First-principles data

DD-r2SCAN gives In$_{Hf}$-Nb$_{Hf}$ in monoclinic HfO$_2$ in P2$_1$/c, monoclinic (lowest-energy configuration for each charge state) (remark: the supercell may bias an open shell's anisotropy; not checked against measurements) a dΔE_f/dε for (001) in-plane biaxial strain (positive in tension), q = -1, ε$_F$ = 0 at the VBM of -30 meV/% and a strain derivative of the defect formation energy under uniaxial tension along [100], charge state -1, Fermi level at the VBM of -50 meV/%.
r2SCAN gives F on O's site next to N on O's site in ZrSiO4 in I41/amd (in its lowest form at each charge) (remark: the supercell may bias an open shell's anisotropy; not checked against measurements) a dΔE_f/dε for (001) in-plane biaxial strain (positive in tension), q = +1, ε$_F$ = 0 at the VBM of -68 meV/%, a minimum ∂E$_{form}$/∂ε over orientations, uniaxial tension along [100] with lateral relaxation, charge state +1, Fermi level at E$_v$ of -87 meV/% and a maximum strain derivative of the defect formation energy over orientations, uniaxial tension along [100], charge state +1, Fermi level at the VBM of 23 meV/%.
DD-r2SCAN gives the point defect Ca$_{Sn}$ in tetragonal rutile SnO$_2$ (lowest-energy configuration for each charge state) (remark: the supercell may bias an open shell's anisotropy; not checked against measurements) a dΔE_f/dε for (001) in-plane biaxial strain (positive in tension), q = -1, ε$_F$ = 0 at the VBM of -214 meV/% and a strain derivative of the defect formation energy under uniaxial tension along [100], charge state -1, Fermi level at the VBM of -43 meV/%.
DD-r2SCAN predicts that Ge$_{La}$-N$_{O}$ in hexagonal La$_2$O$_3$ (lowest-energy configuration for each charge state) (remark: the supercell may bias an open shell's anisotropy; not checked against measurements) has a dΔE_f/dε for (001) in-plane biaxial strain (positive in tension), q = +3, ε$_F$ = 0 at the VBM of 117 meV/%, a minimum ∂E$_{form}$/∂ε over orientations, uniaxial tension along [100] with lateral relaxation, charge state +3, Fermi level at E$_v$ of -60 meV/% and a maximum strain derivative of the defect formation energy over orientations, uniaxial tension along [100], charge state +3, Fermi level at the VBM of 84 meV/%.
HSE06 gives La$_{Hf}$-Si$_{Hf}$ in hafnon (HfSiO$_4$) (lowest-energy configuration for each charge state) (remark: the supercell may bias an open shell's anisotropy; not checked against measurements) a dΔE_f/dε for (001) in-plane biaxial strain (positive in tension), q = -2, ε$_F$ = 0 at the VBM of -435 meV/%, a minimum ∂E$_{form}$/∂ε over orientations, uniaxial tension along [100] with lateral relaxation, charge state -2, Fermi level at E$_v$ of -208 meV/% and a maximum strain derivative of the defect formation energy over orientations, uniaxial tension along [100], charge state -2, Fermi level at the VBM of -206 meV/%.
DD-r2SCAN predicts that Ca on Al's site next to interstitial H in alpha-Al2O3 in R-3c (in its lowest form at each charge) (remark: the supercell may bias an open shell's anisotropy; not checked against measurements) has a dΔE_f/dε for (001) in-plane biaxial strain (positive in tension), q = +1, ε$_F$ = 0 at the VBM of -342 meV/%, a minimum ∂E$_{form}$/∂ε over orientations, uniaxial tension along [100] with lateral relaxation, charge state +1, Fermi level at E$_v$ of -159 meV/% and a maximum strain derivative of the defect formation energy over orientations, uniaxial tension along [100], charge state +1, Fermi level at the VBM of -71 meV/%.
r2SCAN predicts that Nb$_{Zr}$-v$_{Zr}$ in baddeleyite (ZrO$_2$) (lowest-energy configuration for each charge state) (remark: the supercell may bias an open shell's anisotropy; not checked against measurements) has a dΔE_f/dε for (001) in-plane biaxial strain (positive in tension), q = -4, ε$_F$ = 0 at the VBM of -232 meV/% and a strain derivative of the defect formation energy under uniaxial tension along [100], charge state -4, Fermi level at the VBM of -182 meV/%.
HSE06 predicts that the point defect Mn$_{Al}$ in rhombohedral perovskite LaAlO$_3$ (lowest-energy configuration for each charge state) (remark: rough, as the host's stress is far from linear; the supercell may bias an open shell's anisotropy; not checked against measurements) has a dΔE_f/dε for (001) in-plane biaxial strain (positive in tension), q = -1, ε$_F$ = 0 at the VBM of -288 meV/% and a strain derivative of the defect formation energy under uniaxial tension along [100], charge state -1, Fermi level at the VBM of -63 meV/%.
DD-r2SCAN gives C on Si's site next to C on Si's site in beta-Si3N4 in P63/m (in its lowest form at each charge) (remark: the supercell may bias an open shell's anisotropy; not checked against measurements) a dΔE_f/dε for (001) in-plane biaxial strain (positive in tension), q = +1, ε$_F$ = 0 at the VBM of 198 meV/%, a minimum ∂E$_{form}$/∂ε over orientations, uniaxial tension along [100] with lateral relaxation, charge state +1, Fermi level at E$_v$ of -54 meV/% and a maximum strain derivative of the defect formation energy over orientations, uniaxial tension along [100], charge state +1, Fermi level at the VBM of 172 meV/%.
r2SCAN gives Hf$_{Ga}$-v$_{Ga}$ in monoclinic Ga$_2$O$_3$ (lowest-energy configuration for each charge state) (remark: the supercell may bias an open shell's anisotropy; not checked against measurements) a slope of the defect formation energy versus biaxial strain in the (001) plane (tensile positive) for charge state 0 of -14 meV/% and a strain coefficient of the formation energy for uniaxial stress along [100], tension positive, charge state q = 0 of -28 meV/%.
HSEsol predicts that F$_{i}$-F$_{i}$ in CaF$_2$ in Fm-3m, cubic (lowest-energy configuration for each charge state) (remark: the spin is unsure; the supercell may bias an open shell's anisotropy; not checked against measurements) has a (dE_f/dε_∥)_min over orientations, (001) biaxial strain, tension positive, q = +1, E$_F$ = E$_{VBM}$ of -163 meV/%, a maximum dE_f/dε over defect orientations for biaxial tensile strain in the (001) plane, q = +1, E$_F$ at the VBM of -149 meV/%, a minimum ∂E$_{form}$/∂ε over orientations, uniaxial tension along [110] with lateral relaxation, charge state +1, Fermi level at E$_v$ of -53 meV/% and a maximum strain derivative of the defect formation energy over orientations, uniaxial tension along [110], charge state +1, Fermi level at the VBM of -28 meV/%.
r2SCAN predicts that B on Si's site next to N on O's site in Si2N2O in Cmc21 (in its lowest form at each charge) (remark: the supercell may bias an open shell's anisotropy; not checked against measurements) has a dΔE_f/dε for (001) in-plane biaxial strain (positive in tension), q = +1, ε$_F$ = 0 at the VBM of 10 meV/% and a strain derivative of the defect formation energy under uniaxial tension along [100], charge state +1, Fermi level at the VBM of 21 meV/%.